Relaxed structures from a DFT study of In on Al's site near the interface of amorphous Al2O3 on amorphous In3GaZn2O8

They can include metastable forms and reference structures, such as a clean host or a free molecule. Learned potentials proposed many of the starting structures, and made any amorphous part.

A periodic cell (Al51Ga10In31O158Zn20, charge +1, net moment 1 μB), relaxed in r2SCAN:
270
Lattice="11 0 0 0 11 0 0 0 26.1985" pbc="T T T"
O 7.54 9.487 0.245
O 0.333 10.076 0.211
In 8.245 3.538 0.389
In 2.554 3.748 0.641
O 5.546 7.173 0.63
Zn 3.601 0.335 0.766
Zn 6.938 0.252 0.799
O 9.225 5.196 1.021
Ga 5.73 5.282 1.045
O 5.977 3.209 1.15
In 3.468 7.46 1.101
In 9.399 9.119 1.063
O 1.317 7.744 1.165
O 3.851 5.223 1.42
In 0.088 6.043 1.411
Zn 0.048 2.428 1.622
O 9.18 2.245 1.697
O 3.273 9.676 1.741
O 3.295 2.032 1.917
Zn 1.335 9.718 1.959
O 1.043 3.976 2.279
O 5.851 0.116 2.427
O 9.444 7.51 2.406
O 0.861 0.79 2.558
O 8.855 10.523 2.567
Zn 8.455 5.747 2.717
In 5.333 2.128 2.777
O 6.521 5.633 2.76
O 3.932 7.261 3.175
Zn 4.098 5.179 3.413
Ga 10.326 0.098 3.499
Ga 2.336 1.535 3.466
Zn 8.863 2.741 3.511
O 0.559 6.512 3.622
In 4.27 9.45 3.572
O 0.248 9.446 3.652
O 7.159 1.975 3.935
O 9.431 4.51 4.017
Ga 10.195 7.747 4.112
In 7.26 10.696 4.119
O 4.686 3.515 4.209
O 6.137 8.928 4.228
O 3.522 0.351 4.289
In 0.63 4.434 4.321
Zn 2.299 7.116 4.284
O 10.04 1.515 4.591
In 6.388 6.885 4.554
O 2.639 5.282 4.832
O 1.76 2.562 4.891
O 8.53 7.125 4.998
O 2.923 8.705 5.236
Zn 1.165 9.496 5.403
In 6.303 2.887 5.607
O 8.839 10.164 5.553
O 6.837 4.996 5.677
O 10.832 8.094 5.917
Zn 4.322 0.479 6.036
O 6.351 0.489 5.976
In 8.943 5.012 6.053
In 3.14 3.848 6.16
O 0.086 4.84 6.325
O 5.146 6.916 6.266
In 9.122 1.06 6.429
Zn 1.161 1.556 6.507
O 4.52 2.349 6.615
O 8.115 2.971 6.746
In 8.86 8.4 6.797
O 1.179 10.632 6.918
Zn 0.366 6.56 7.089
In 3.845 8.214 7.113
Zn 5.858 5.472 7.312
O 10.591 1.96 7.495
O 4.322 10.262 7.612
O 2.115 2.812 7.73
O 9.328 6.443 7.672
O 1.751 7.745 7.911
O 7.176 8.732 7.958
In 6.433 10.744 7.979
O 4.165 4.684 8.057
O 8.329 0.574 8.338
Ga 0.891 9.446 8.265
In 3.993 2.516 8.685
In 7.751 2.794 8.821
O 5.938 1.684 8.948
O 6.823 4.863 8.94
O 10.154 9.174 8.92
In 0.374 2.998 9.05
O 4.396 7.943 9.195
Zn 8.65 5.64 9.287
O 9.458 3.879 9.71
In 6.552 8.033 9.811
In 3.966 10.055 9.815
Zn 2.188 7.519 9.874
O 1.828 9.619 9.875
O 3.281 1.031 9.968
In 4.724 5.251 10.009
In 9.275 0.064 10.075
O 6.113 10.065 10.233
O 10.872 1.317 10.353
O 1.79 3.722 10.399
Ga 10.095 8.095 10.52
Zn 1.526 0.454 10.628
O 0.429 6.867 10.619
O 8.459 7.167 10.568
O 4.596 3.281 10.716
O 7.963 1.701 10.835
Zn 5.95 1.769 10.946
O 3.144 6.321 11.07
O 5.931 6.472 11.193
Ga 2.998 2.775 11.577
O 9.609 9.6 11.579
In 9.185 3.043 11.745
In 1.384 5.261 11.79
O 3.888 9.463 11.942
O 2.188 1.259 12.322
Zn 7.683 6.412 12.28
Zn 5.818 10.191 12.309
In 4.465 7.426 12.384
O 5.439 1.016 12.605
O 10.934 3.45 12.6
O 7.958 4.513 12.648
O 6.39 8.423 12.822
O 2.85 4.077 12.882
O 0.739 8.868 13.262
Ga 10.32 10.031 13.269
O 10.201 0.89 13.4
Ga 0.938 1.596 13.605
In 2.696 9.76 13.601
O 0.558 5.72 13.653
O 3.249 7.594 14.005
O 5.614 3.508 14.134
Ga 6.002 1.622 14.245
Al 7.333 4 14.223
Al 10.958 4.184 14.207
O 8.352 6.898 14.171
O 7.809 2.266 14.372
Zn 3.86 4.218 14.443
O 1.477 0.094 14.625
In 0.906 7.393 14.706
In 7.204 8.713 14.703
O 1.001 2.922 14.846
O 9.322 9.822 14.839
O 6.401 10.656 14.773
O 9.553 4.375 15.233
In 9.201 1.073 15.373
O 7.155 5.407 15.37
O 3.106 9.402 15.71
O 4.072 5.745 15.809
Al 8.925 5.992 15.783
O 10.176 7.3 15.91
Al 3.675 7.644 15.872
O 5.637 7.681 15.928
O 5.311 1.563 16.062
O 3.066 3.523 16.316
O 2.008 6.881 16.311
Al 1.895 10.56 16.309
Al 5.728 5.852 16.426
Al 9.748 8.945 16.397
Al 6.205 0.097 16.483
Al 1.274 2.658 16.623
Al 2.427 5.193 16.727
O 8.036 8.575 16.713
O 10.441 2.084 16.762
O 7.911 0.396 16.909
O 2.124 1.163 16.937
O 0.304 9.764 16.901
Al 4.572 2.86 17.029
O 0.709 4.372 17.036
Al 9.798 3.725 17.242
O 5.706 4.209 17.288
O 5.488 9.83 17.439
O 8.857 5.279 17.472
Al 6.502 8.265 17.54
O 8.054 2.946 17.754
O 3.893 7.753 17.884
O 6.591 6.439 17.968
Al 7.291 4.516 18.086
O 2.596 10.254 18.219
Al 7.931 1.335 18.407
Al 4.082 9.404 18.393
O 4.183 2.07 18.527
O 2.592 5.312 18.479
Al 0.833 9.665 18.663
Al 2.533 1.155 18.766
O 1.433 2.631 18.773
Al 2.696 6.987 18.95
O 6.454 0.669 19.149
O 10.197 3.577 19.108
Al 1.1 4.429 19.076
O 1.323 8.047 19.154
O 10.14 9.159 19.244
O 6.793 8.562 19.289
O 9.32 0.969 19.424
O 0.051 5.819 19.446
O 0.797 0.273 19.523
Al 10.868 1.934 19.501
Al 7.205 6.833 19.712
O 7.5 4.795 19.853
Al 9.439 5.089 19.93
Al 10.652 7.495 19.904
Al 5.06 1.592 20.01
O 8.92 6.862 20.034
O 4.512 9.406 20.166
Al 6.361 10.032 20.308
Al 9.46 10.408 20.264
O 3.316 0.916 20.454
O 3.409 6.839 20.56
O 1.816 4.359 20.901
O 5.915 6.43 20.886
O 5.914 2.88 20.983
O 7.955 10.257 21.074
O 0.429 1.96 21.245
Al 6.12 4.678 21.323
Al 4.814 7.807 21.313
Al 0.946 0.247 21.442
O 5.561 0.412 21.392
O 2.044 9.857 21.54
Al 3.764 10.503 21.512
O 9.829 4.669 21.613
Al 2.924 5.54 21.642
O 0.128 7.484 21.622
O 10.405 10.451 21.725
O 6.149 8.834 21.989
Al 1.35 3.141 22.087
O 4.341 4.614 22.207
Al 6.5 1.722 22.318
Al 1.675 8.197 22.387
Al 0.089 5.798 22.511
O 3.604 8.329 22.591
O 8.161 2.321 22.695
Al 7.541 9.614 22.666
O 7.168 4.884 22.829
O 1.864 6.347 22.804
O 2.738 2.454 23.01
Al 8.812 4.133 22.969
O 0.614 4.084 23.335
O 3.96 10.95 23.306
O 0.994 0.462 23.424
Al 10.439 10.038 23.422
Al 4.12 3.438 23.515
O 8.964 8.935 23.474
O 7.009 0.115 23.577
O 5.565 2.421 23.692
O 9.783 5.914 23.75
Al 2.626 0.898 23.882
O 0.725 8.844 23.865
O 4.971 6.459 24.083
Al 6.521 5.783 24.232
Al 4.104 7.926 24.217
Al 8.527 1.528 24.264
Al 9.213 7.405 24.411
Al 5.389 10.817 24.357
O 9.816 0.345 24.575
O 9.326 3.385 24.606
O 7.519 7.138 24.843
O 5.341 9.116 24.835
Al 0.055 3.867 24.966
O 3.982 3.407 25.302
Al 0.511 0.621 25.366
O 2.779 8.049 25.354
O 2.328 0.626 25.558
Al 5.662 2.603 25.59
O 6.564 4.625 25.575
Al 0.989 8.421 25.622
O 7.438 1.804 25.654
O 5.168 0.78 25.838
O 10.237 7.771 25.798
Al 6.51 8.225 25.832
O 0.452 2.349 25.864
O 0.998 4.97 25.975

A periodic cell (Al51Ga10In31O158Zn20, charge +2), relaxed in r2SCAN:
270
Lattice="11 0 0 0 11 0 0 0 26.1985" pbc="T T T"
O 0.368 10.118 0.195
In 8.306 3.485 0.3
O 7.519 9.435 0.274
In 2.544 3.756 0.617
O 5.58 7.096 0.643
Zn 6.86 0.185 0.826
Zn 3.548 0.375 0.769
O 9.257 5.158 1.016
Ga 5.737 5.207 1.067
In 3.497 7.443 1.096
In 9.392 9.15 1.12
O 5.951 3.16 1.171
O 1.349 7.766 1.185
O 3.855 5.204 1.436
In 0.108 6.065 1.427
Zn 0.056 2.466 1.571
O 9.184 2.274 1.728
O 3.283 9.702 1.727
O 3.302 2.063 1.924
Zn 1.342 9.738 1.944
O 1.034 3.999 2.282
O 9.418 7.503 2.437
O 5.851 0.099 2.489
O 0.86 0.833 2.558
O 8.854 10.568 2.592
Zn 8.454 5.722 2.688
In 5.323 2.123 2.831
O 6.525 5.603 2.796
O 3.972 7.287 3.165
Zn 4.134 5.203 3.414
Ga 10.344 0.14 3.508
Ga 2.343 1.556 3.457
Zn 8.873 2.758 3.538
In 4.315 9.498 3.541
O 0.575 6.54 3.626
O 0.237 9.471 3.623
O 7.168 1.993 3.959
O 9.435 4.529 4.032
Ga 10.186 7.75 4.131
In 7.282 10.711 4.174
O 3.589 0.424 4.279
O 4.715 3.547 4.261
In 0.649 4.467 4.319
Zn 2.334 7.152 4.266
O 6.147 8.95 4.294
O 10.041 1.528 4.636
In 6.423 6.901 4.572
O 2.658 5.317 4.819
O 1.787 2.593 4.88
O 8.537 7.147 5.053
O 2.977 8.752 5.202
Zn 1.198 9.495 5.34
O 8.851 10.174 5.602
In 6.362 2.893 5.663
O 6.853 5.013 5.744
O 10.863 8.121 5.897
Zn 4.351 0.524 6.049
O 6.406 0.545 6.032
In 3.213 3.869 6.103
In 8.973 5.048 6.067
O 0.118 4.85 6.331
O 5.146 6.924 6.283
In 9.133 1.051 6.487
Zn 1.207 1.597 6.473
O 4.559 2.39 6.66
O 8.194 2.993 6.8
O 1.269 10.679 6.815
In 8.896 8.437 6.879
Zn 0.422 6.594 7.06
In 3.905 8.31 7.11
Zn 5.85 5.503 7.343
O 10.682 1.859 7.537
O 4.323 10.352 7.631
O 2.126 2.884 7.678
O 9.39 6.458 7.666
O 1.826 7.803 7.835
O 7.164 8.777 8.012
In 6.448 10.802 8.049
O 4.192 4.744 8.126
Ga 0.952 9.5 8.173
O 8.368 0.624 8.435
In 3.99 2.591 8.719
O 10.206 9.164 8.721
In 7.788 2.831 8.896
O 6.848 4.875 8.934
O 5.949 1.757 8.968
In 0.38 3.056 9.029
O 4.353 8.085 9.243
Zn 8.679 5.654 9.262
O 9.512 3.923 9.72
Zn 2.337 7.563 9.78
O 1.819 9.716 9.81
In 6.558 8.2 9.934
In 3.958 10.171 9.881
O 3.227 1.148 10.047
In 4.885 5.22 10.099
O 6.08 10.24 10.24
In 9.225 0.205 10.26
O 1.849 3.663 10.346
Ga 10.177 8.107 10.29
O 10.838 1.468 10.431
O 8.521 7.243 10.411
O 0.559 6.925 10.488
Zn 1.43 0.457 10.647
O 4.636 3.278 10.761
O 7.976 1.838 10.918
Zn 5.994 1.741 10.978
O 3.227 6.33 11.05
O 6.013 6.559 11.202
O 9.791 9.583 11.449
Ga 3.007 2.654 11.566
In 1.472 5.281 11.629
In 9.365 3.104 11.883
O 3.759 9.55 12.003
Zn 7.905 6.429 12.149
O 2.073 1.204 12.36
In 4.439 7.471 12.386
O 10.883 4.38 12.592
O 7.957 4.567 12.563
O 5.266 1.255 12.688
O 2.821 4.041 12.804
O 6.165 8.585 12.766
Zn 5.512 10.377 12.809
Ga 9.866 9.057 13.245
O 9.978 1.479 13.251
O 0.603 8.437 13.33
O 8.672 7.652 13.459
Ga 0.783 1.377 13.628
In 2.439 9.583 13.584
O 3.216 7.545 14.04
Ga 5.846 2.102 14.21
O 5.622 3.945 14.164
Al 7.485 4.252 14.238
Al 0.094 4.249 14.334
Zn 3.729 4.447 14.383
O 7.658 2.467 14.471
In 7.141 8.547 14.626
O 6.348 10.517 14.639
O 1.199 10.885 14.607
O 0.873 2.756 14.797
O 1.373 5.326 14.842
O 9.392 9.964 14.813
O 9.486 4.543 14.996
In 0.904 7.296 14.995
In 9.091 1.13 15.211
O 7.267 5.701 15.344
O 3.031 9.406 15.68
O 5.193 1.601 15.908
O 4.014 5.787 15.855
Al 3.684 7.678 15.926
O 5.593 7.694 15.9
Al 8.955 5.918 15.985
O 10.041 7.318 15.956
Al 6.102 0.098 16.276
O 2.952 3.502 16.274
Al 1.779 10.5 16.297
Al 5.733 5.84 16.365
Al 9.652 9.026 16.365
Al 1.172 2.593 16.579
Al 2.25 5.189 16.571
O 10.317 2.014 16.74
O 2.043 7.051 16.665
O 7.95 8.626 16.656
O 7.778 0.433 16.782
O 2.035 1.107 16.895
Al 4.474 2.879 16.963
O 0.238 9.705 16.952
O 0.527 4.238 17.149
O 5.695 4.178 17.203
O 5.434 9.905 17.379
Al 9.73 3.531 17.49
Al 6.417 8.293 17.507
O 8.845 5.113 17.551
O 7.978 2.86 17.89
O 6.599 6.415 17.938
O 4.026 7.792 17.912
Al 7.213 4.442 18.122
O 2.543 10.216 18.224
Al 7.873 1.197 18.373
O 4.166 2.009 18.447
O 2.519 5.236 18.38
Al 4.08 9.452 18.403
Al 2.501 1.104 18.727
Al 2.658 6.955 18.728
Al 0.789 9.598 18.696
O 1.363 2.523 18.805
Al 1.098 4.345 19.058
O 6.434 0.583 19.217
O 1.287 7.981 19.184
O 10.114 3.454 19.285
O 6.76 8.561 19.26
O 10.101 9.076 19.286
O 9.282 0.847 19.397
O 0.008 5.709 19.531
O 0.751 0.178 19.597
Al 10.836 1.822 19.583
Al 7.169 6.827 19.669
O 7.445 4.754 19.88
Al 10.629 7.423 19.897
Al 5.028 1.548 19.954
Al 9.374 5.017 20.025
O 8.887 6.803 20.034
O 4.494 9.413 20.178
Al 6.346 9.998 20.339
Al 9.436 10.325 20.302
O 3.319 0.886 20.408
O 3.393 6.797 20.409
O 1.833 4.257 20.839
O 5.852 2.864 20.933
O 5.889 6.417 20.858
O 7.937 10.181 21.129
Al 4.753 7.776 21.232
O 0.401 1.889 21.313
Al 6.068 4.673 21.294
O 5.522 0.392 21.443
Al 0.913 0.177 21.499
Al 2.921 5.498 21.488
Al 3.761 10.514 21.517
O 0.091 7.428 21.636
O 2.059 9.828 21.584
O 9.713 4.673 21.746
O 10.385 10.366 21.77
O 6.1 8.775 21.978
Al 1.381 3.082 22.075
O 4.312 4.598 22.165
Al 6.384 1.747 22.262
Al 1.686 8.164 22.39
Al 0.092 5.729 22.552
O 3.591 8.199 22.58
O 8.084 2.128 22.712
O 1.862 6.304 22.661
Al 7.521 9.466 22.684
O 7.115 4.774 22.814
Al 8.668 3.858 22.918
O 2.771 2.396 22.979
O 0.682 4.065 23.302
O 3.923 10.874 23.348
O 0.98 0.411 23.473
Al 4.101 3.443 23.511
O 8.966 8.827 23.492
Al 10.428 9.952 23.466
O 5.543 2.399 23.689
O 7.002 10.928 23.68
Al 2.617 0.883 23.907
O 0.729 8.772 23.875
O 10.143 5.963 24.01
O 4.977 6.341 24.132
Al 8.299 1.158 24.238
Al 6.54 5.689 24.246
Al 4.111 7.814 24.206
Al 5.345 10.702 24.394
Al 9.278 7.356 24.503
O 9.766 0.256 24.58
O 9.264 3.535 24.559
O 7.561 7.037 24.848
O 5.343 9 24.838
Al 10.965 4.088 24.9
Al 0.457 0.696 25.348
O 3.981 3.4 25.295
O 2.788 7.997 25.346
O 2.286 0.785 25.592
Al 5.648 2.578 25.603
O 6.572 4.532 25.586
Al 1.004 8.426 25.648
O 7.419 1.732 25.665
O 5.144 0.726 25.839
O 0.307 2.441 25.808
Al 6.538 8.138 25.837
O 10.232 7.831 25.899
O 1.039 5.017 25.986

A periodic cell (Al51Ga10In31O158Zn20, charge +3, net moment 1 μB), relaxed in r2SCAN:
270
Lattice="11 0 0 0 11 0 0 0 26.1985" pbc="T T T"
O 7.544 9.483 0.25
O 0.338 10.07 0.216
In 8.272 3.522 0.368
In 2.551 3.742 0.651
O 5.543 7.154 0.654
Zn 3.598 0.327 0.769
Zn 6.942 0.251 0.808
O 9.229 5.186 1.023
Ga 5.727 5.254 1.065
In 3.464 7.438 1.121
In 9.403 9.122 1.073
O 5.955 3.195 1.162
O 1.316 7.734 1.181
O 3.844 5.215 1.439
In 0.09 6.027 1.415
Zn 0.052 2.416 1.631
O 9.183 2.24 1.702
O 3.265 9.665 1.741
O 3.285 2.021 1.919
Zn 1.329 9.711 1.973
O 1.041 3.97 2.284
O 5.848 0.104 2.423
O 9.425 7.507 2.405
O 0.855 0.781 2.586
O 8.853 10.537 2.557
Zn 8.45 5.736 2.713
In 5.316 2.115 2.788
O 6.519 5.615 2.776
O 3.924 7.253 3.203
Zn 4.066 5.169 3.429
Ga 10.315 0.084 3.523
Ga 2.341 1.523 3.472
Zn 8.863 2.73 3.513
O 0.543 6.5 3.627
In 4.244 9.447 3.576
O 0.235 9.433 3.655
O 7.152 1.97 3.936
O 9.433 4.497 4.027
Ga 10.177 7.739 4.101
In 7.247 10.67 4.079
O 4.664 3.507 4.227
O 3.577 0.379 4.288
In 0.619 4.431 4.327
Zn 2.277 7.115 4.295
O 6.096 8.938 4.284
In 6.357 6.878 4.541
O 10.033 1.497 4.634
O 1.75 2.551 4.896
O 2.607 5.274 4.852
O 8.504 7.098 4.989
O 2.873 8.732 5.235
Zn 1.111 9.491 5.432
O 8.848 10.106 5.481
In 6.305 2.901 5.602
O 6.822 4.982 5.69
O 10.812 8.061 5.907
Zn 4.394 0.468 6.028
O 6.475 0.532 6.025
In 8.928 5.033 6.043
In 3.144 3.822 6.149
O 5.091 6.87 6.233
In 8.97 0.996 6.373
O 0.075 4.798 6.369
Zn 1.099 1.569 6.471
O 4.528 2.329 6.622
O 8.158 2.988 6.745
In 8.842 8.382 6.776
O 0.977 10.683 6.918
Zn 0.353 6.552 7.098
In 3.835 8.212 7.081
Zn 5.829 5.467 7.311
O 10.486 2.116 7.408
O 4.349 10.247 7.576
O 2.07 2.76 7.732
O 9.322 6.443 7.667
O 1.719 7.779 7.894
O 7.156 8.724 7.914
O 4.133 4.647 8.043
In 6.446 10.74 8.026
O 8.361 0.587 8.343
Ga 0.847 9.472 8.287
In 3.993 2.489 8.681
In 7.753 2.815 8.821
O 6.812 4.868 8.921
O 10.117 9.186 8.93
O 5.961 1.692 8.955
In 0.388 3.12 9.054
O 4.394 7.913 9.146
Zn 8.626 5.667 9.284
O 9.46 3.913 9.704
In 6.541 7.991 9.753
In 3.982 9.992 9.805
O 3.366 0.965 9.926
Zn 2.139 7.534 9.855
O 1.831 9.618 9.868
O 10.97 1.264 10.039
In 4.654 5.268 9.984
In 9.285 0.098 10.107
O 6.138 10.024 10.224
O 1.794 3.82 10.394
Ga 10.058 8.117 10.518
Zn 1.602 0.497 10.569
O 0.385 6.885 10.607
O 8.431 7.186 10.567
O 4.571 3.291 10.706
O 7.991 1.746 10.836
Zn 5.922 1.75 10.932
O 3.102 6.36 11.054
O 5.892 6.469 11.148
Ga 2.978 2.898 11.602
O 9.62 9.628 11.592
In 9.079 3.187 11.773
In 1.33 5.337 11.81
O 3.934 9.432 11.946
O 2.163 1.362 12.248
Zn 7.63 6.544 12.322
Zn 5.866 10.135 12.302
In 4.46 7.383 12.384
O 5.488 0.972 12.585
O 10.872 3.531 12.567
O 7.885 4.634 12.684
O 6.441 8.338 12.843
O 2.837 4.188 12.894
O 0.754 8.861 13.303
Ga 10.339 10.026 13.284
O 10.247 0.888 13.394
Ga 0.977 1.584 13.607
In 2.736 9.707 13.604
O 0.546 5.751 13.695
O 3.275 7.573 14.022
O 5.578 3.502 14.124
Ga 6.01 1.621 14.217
Al 7.271 4.038 14.234
Al 10.948 4.2 14.202
O 8.451 6.945 14.225
O 7.815 2.311 14.321
Zn 3.847 4.248 14.457
O 1.58 0.111 14.59
In 7.232 8.713 14.731
O 1.004 2.935 14.819
In 0.904 7.405 14.769
O 6.414 10.644 14.751
O 9.337 9.844 14.852
In 9.201 1.107 15.344
O 9.59 4.385 15.29
O 7.167 5.401 15.412
O 3.13 9.392 15.72
O 4.088 5.752 15.838
Al 8.932 5.996 15.818
Al 3.704 7.644 15.887
O 5.661 7.686 15.946
O 5.33 1.565 16.034
O 10.182 7.321 15.976
O 3.075 3.524 16.305
Al 1.931 10.57 16.289
O 2.03 6.888 16.357
Al 9.753 8.982 16.42
Al 6.218 0.098 16.458
Al 5.746 5.858 16.45
Al 1.278 2.659 16.6
O 10.453 2.088 16.748
Al 2.451 5.189 16.74
O 8.046 8.613 16.744
O 7.917 0.423 16.885
O 2.135 1.169 16.923
O 0.334 9.784 16.884
Al 4.593 2.863 17.002
O 0.733 4.37 17.061
Al 9.806 3.73 17.231
O 5.712 4.212 17.312
O 8.884 5.294 17.52
O 5.512 9.851 17.451
Al 6.514 8.277 17.557
O 8.071 2.957 17.759
O 3.925 7.774 17.89
O 6.61 6.448 17.99
Al 7.303 4.522 18.095
O 2.614 10.267 18.223
Al 7.948 1.34 18.394
Al 4.106 9.426 18.399
O 4.205 2.063 18.494
O 2.606 5.308 18.497
Al 0.853 9.679 18.64
Al 2.559 1.165 18.745
O 1.44 2.609 18.776
Al 2.71 6.999 18.909
O 10.215 3.573 19.114
Al 1.11 4.4 19.06
O 1.318 8.045 19.134
O 6.482 0.68 19.166
O 10.14 9.153 19.204
O 6.81 8.569 19.311
O 9.333 0.958 19.417
O 0.802 0.254 19.538
Al 10.88 1.921 19.501
O 0.08 5.798 19.52
Al 7.219 6.839 19.727
Al 10.656 7.489 19.807
O 7.512 4.809 19.869
Al 9.436 5.062 19.94
Al 5.08 1.617 19.98
O 8.951 6.864 20.061
O 4.528 9.43 20.179
Al 6.383 10.049 20.311
Al 9.47 10.396 20.254
O 3.337 0.956 20.437
O 3.425 6.859 20.522
O 1.823 4.306 20.876
O 5.927 6.446 20.906
O 5.902 2.909 20.973
O 7.975 10.252 21.091
O 0.417 1.94 21.258
Al 6.115 4.697 21.328
Al 4.816 7.821 21.317
Al 0.954 0.234 21.44
O 5.572 0.437 21.395
Al 2.929 5.516 21.525
Al 3.813 10.578 21.493
O 9.788 4.621 21.638
O 0.148 7.494 21.608
O 2.106 9.88 21.554
O 10.447 10.365 21.706
O 6.133 8.854 22.013
Al 1.373 3.107 22.085
O 4.306 4.627 22.201
Al 6.463 1.756 22.305
Al 1.751 8.293 22.432
Al 0.016 5.684 22.54
O 1.742 6.384 22.6
O 3.6 8.237 22.635
O 8.139 2.266 22.698
Al 7.55 9.595 22.676
O 7.151 4.855 22.84
O 2.75 2.429 23.013
Al 8.748 4.024 22.962
O 0.662 4.093 23.334
O 3.975 10.93 23.305
O 0.992 0.442 23.42
Al 10.45 10.031 23.427
Al 4.109 3.449 23.526
O 8.983 8.913 23.462
O 7.028 0.085 23.62
O 5.561 2.437 23.694
O 9.802 5.943 23.771
Al 2.632 0.873 23.886
O 0.742 8.833 23.864
O 4.964 6.396 24.128
Al 8.446 1.401 24.255
Al 6.532 5.758 24.259
Al 4.129 7.877 24.261
Al 9.207 7.407 24.441
Al 5.39 10.784 24.377
O 9.811 0.316 24.572
O 9.331 3.39 24.585
O 7.513 7.13 24.857
O 5.338 9.087 24.861
Al 0.053 3.853 24.965
O 3.974 3.407 25.308
Al 0.507 0.613 25.376
O 2.766 7.991 25.352
O 2.324 0.606 25.557
Al 5.653 2.6 25.604
O 6.58 4.598 25.595
Al 0.989 8.41 25.643
O 7.432 1.789 25.666
O 5.16 0.772 25.835
O 10.241 7.779 25.81
O 0.444 2.338 25.864
Al 6.514 8.209 25.867
O 1 4.961 25.966
